Simulation summary

With GGA-PBEsol, we obtain for a (110)-oriented CsCl-type MnV surface (10.1-Å-thick slab) (remark: doubtful) a surface energy σ of 3.43 J m-2. Calculations on the (100) surface of Ta2O5 (Pmmn) (5.8 Å film) with GGA-PBE (remark: doubtful: it includes the strain energy of another functional's geometry) yield a surface energy σ of 0.72 J m-2. Calculations on a (100)-oriented TiMo surface (Cmmm) (9.4-Å-thick slab) with GGA-PBE (remark: doubtful: it includes the strain energy of another functional's geometry) yield a surface energy σ of 2.43 J m-2. Calculations on a (11-20)-oriented CrMoCN surface (P3m1) (8.4-Å-thick slab) with GGA-PBE (remark: doubtful) yield a surface energy σ of 2.28 J m-2. Calculations on a (11-20)-oriented ordered Ta0.5Nb0.5N surface (P-6m2) (5.9-Å-thick slab) with GGA-PBE yield a surface energy σ of 2.90 J m-2. With GGA-PBEsol, we obtain for a (100)-oriented RuRh surface (C2) (9.1-Å-thick slab) a surface energy σ of 3.19 J m-2. With GGA-PBEsol, we obtain for a (100)-oriented RuCoGeSi surface (P2_1) (9.3-Å-thick slab) a surface energy σ of 1.85 J m-2. With LDA, we obtain for the (100) surface of α-cristobalite-like CO2 (P41212) (6.0 Å film) a surface energy σ of -0.02 J m-2. Calculations on a (100)-oriented eta2-AlCu surface (8.9-Å-thick slab) with GGA-PBE yield a surface energy σ of 1.32 J m-2. Calculations on a (001)-oriented HfPtSi surface (Pnma) (11.3-Å-thick slab) with revPBE (remark: doubtful: it includes the strain energy of another functional's geometry) yield a surface energy σ of 2.14 J m-2. Calculations on a (11-20)-oriented ZrSiC2 surface (R3m) (4.9-Å-thick slab) with LDA (remark: doubtful: it includes the strain energy of another functional's geometry) yield a surface energy σ of 1.94 J m-2. Calculations on a (10-10)-oriented hcp lanthanum metal surface (P6_3/mmc) (12.7-Å-thick slab) with GGA-PBE (remark: doubtful: it includes the strain energy of another functional's geometry) yield a surface energy σ of 0.74 J m-2. With GGA-PBE, we obtain for a (100)-oriented RuNi2Si6 surface (I4/mmm) (7.8-Å-thick slab) a surface energy σ of 1.25 J m-2. Calculations on a (100)-oriented RbCuTe surface (P4/nmm) (9.4-Å-thick slab) with GGA-PBEsol (remark: doubtful: it includes the strain energy of another functional's geometry) yield a surface energy σ of 0.21 J m-2. Calculations on a (111)-oriented bcc wolfram surface (4.6-Å-thick slab) with r²SCAN yield a surface energy σ of 3.77 J m-2. Measurements on W (Im-3m) find a mean surface energy of 2.8 J/m² (solid-vapor surface). With RPBE, we obtain for a (100)-oriented rutile-type silicon(IV) oxide surface (6.4-Å-thick slab) (remark: doubtful: it includes the strain energy of another functional's geometry) a surface energy σ of 0.70 J m-2. When SiO2 (phase not stated) is measured, the mean surface energy is 0.287 J/m². With MACE-MPA-0 (machine-learned potential), we obtain for a (110)-oriented cadmium monoxide surface (F-43m) (10.6-Å-thick slab) a surface energy σ of 0.71 J m-2. As measured, CdO (Fm-3m) has a mean surface energy of 0.5 J/m² (rough surface enthalpy from heat of dissolution of powder, heat of solution calorimetry). With GGA-PBE, we obtain for the (100) surface of ZrGeO4 (Cmmm) (6.5 Å film) (remark: doubtful: it includes the strain energy of another functional's geometry) a surface energy σ of 0.54 J m-2. Calculations on a (010)-oriented monoclinic copper germanium sulphide surface (Cc) (17.0-Å-thick slab) with LDA (remark: doubtful: it includes the strain energy of another functional's geometry) yield a surface energy σ of 0.62 J m-2. Calculations on the (111) surface of L12 Pd3Fe (Pm-3m) (11.2 Å film) with LDA (VWN) (remark: doubtful: it includes the strain energy of another functional's geometry) yield a surface energy σ of 1.94 J m-2. With LDA, we obtain for the (100) surface of Mg4ZnO5 (C2/m) (12.9 Å film) (remark: doubtful: it includes the strain energy of another functional's geometry) a surface energy σ of 3.43 J m-2. Calculations on the (0001) surface of 4H-Ag (P63/mmc) (4.7 Å film) with PET-OMAD-S (machine-learned potential) yield a surface energy σ of 0.97 J m-2. In the lab, Ag (Fm-3m) shows a mean surface energy of 1.14 J/m². Calculations on the (001) surface of HfTiO4 (P2/c) (10.1 Å film) with GGA-PBEsol yield a surface energy σ of 1.20 J m-2. With r²SCAN, we obtain for a (110)-oriented IrCoCdSi surface (P4mm) (4.0-Å-thick slab) (remark: doubtful: it includes the strain energy of another functional's geometry) a surface energy σ of 1.56 J m-2.